crystal & case & functional & remark & result \\
\hline
a shorted capacitor of wurtzite Al0.67Sc0.33N (0001) between Rh(111) electrodes & 8 cation planes thick, ordered alloy with zigzag chains of the rarer cation, fcc Rh strained to fit the film, abrupt single-domain model, polarized from bottom to top, with one N moved from the film's outermost layer into the electrode at the top interface, one per 83 Å², neutral cell, planes counted from the interface that the polarization points away from & r²SCAN+rVV10 & not checked against measurements & out-of-plane polar offset Δz(cation–anion) at cation plane 7 0.48 Å; out-of-plane polar offset Δz(cation–anion) at cation plane 8 0.68 Å \\
tetragonal P4mm PbZr$_{0.5}$Ti$_{0.5}$O$_{3}$(001) slab between two VN(001) contacts held at the same potential & 17 cation planes thick, ending in (Zr,Ti)O2, ordered alloy, rock-salt VN strained to fit the film, abrupt single-domain model, planes counted from the interface that the polarization points away from & r²SCAN+rVV10 & not checked against measurements & out-of-plane polar offset Δz(cation–anion) at cation plane 7 0.33 Å; out-of-plane polar offset Δz(cation–anion) at cation plane 8 0.45 Å; out-of-plane polar offset Δz(cation–anion) at cation plane 9 0.33 Å; out-of-plane polar offset Δz(cation–anion) at cation plane 10 0.45 Å; out-of-plane polar offset Δz(cation–anion) at cation plane 11 0.33 Å; out-of-plane polar offset Δz(cation–anion) at cation plane 12 0.45 Å \\
shorted W(110)/w-Al$_{0.67}$Sc$_{0.33}$N(0001)/Al(111) stack, listed bottom/film/top & 8 cation planes thick, ordered alloy with zigzag chains of the rarer cation, bcc W and fcc Al strained to fit the film, abrupt single-domain model, polarized away from the top interface, planes counted from the interface that the polarization points away from & r²SCAN+rVV10 & not checked against measurements; an electrode reconstructed & out-of-plane polar offset Δz(cation–anion) at cation plane 7 0.52 Å; out-of-plane polar offset Δz(cation–anion) at cation plane 8 0.55 Å \\
shorted PbZr$_{0.5}$Ti$_{0.5}$O$_{3}$-based FeCAP (P4mm phase, (001) orientation) with Au(001) electrodes & 16 cation planes thick, ending in (Zr,Ti)O2 below and PbO above, ordered alloy, fcc Au strained to fit the film, abrupt single-domain model, polarized away from the top interface, planes counted from the interface that the polarization points away from & r²SCAN+rVV10 & not checked against measurements & out-of-plane polar offset Δz(cation–anion) at cation plane 7 0.38 Å; out-of-plane polar offset Δz(cation–anion) at cation plane 8 0.29 Å; out-of-plane polar offset Δz(cation–anion) at cation plane 9 0.38 Å; out-of-plane polar offset Δz(cation–anion) at cation plane 10 0.29 Å; out-of-plane polar offset Δz(cation–anion) at cation plane 11 0.38 Å; out-of-plane polar offset Δz(cation–anion) at cation plane 12 0.29 Å \\
a shorted capacitor of wurtzite Al0.67Sc0.33N (0001) between W(110) electrodes & 8 cation planes thick, ordered alloy with zigzag chains of the rarer cation, bcc W strained to fit the film, abrupt single-domain model, with 2/3 N added for each outermost cation at its top interface, polarized away from the top interface, planes counted from the interface that the polarization points away from & r²SCAN+rVV10 & not checked against measurements; an electrode reconstructed & out-of-plane polar offset Δz(cation–anion) at cation plane 7 0.49 Å; out-of-plane polar offset Δz(cation–anion) at cation plane 8 0.52 Å \\
ferroelectric o-phase (Pca21) HfO$_{2}$ (001) layer between two grounded W (110) contacts & 8 cation planes thick, bcc W strained to fit the film, abrupt single-domain model, polarization counted from cubic fluorite, with 1/2 O added and 1/2 H added for each outermost cation at its top interface, polarized away from the top interface, planes counted from the interface that the polarization points away from & r²SCAN+rVV10 & not checked against measurements & out-of-plane polar offset Δz(cation–anion) at cation plane 7 0.31 Å \\
short-circuited metal-insulator-metal stack (metal: Al(111), insulator: wurtzite AlN(0001)) & 8 cation planes thick, fcc Al strained to fit the film, abrupt single-domain model, polarized from bottom to top, with one N vacancy in the layer of cation plane 3 from the bottom, one per 58 Å², neutral cell, planes counted from the interface that the polarization points away from & r²SCAN+rVV10 & not checked against measurements; an electrode reconstructed & out-of-plane polar offset Δz(cation–anion) at cation plane 7 0.60 Å; out-of-plane polar offset Δz(cation–anion) at cation plane 8 0.64 Å \\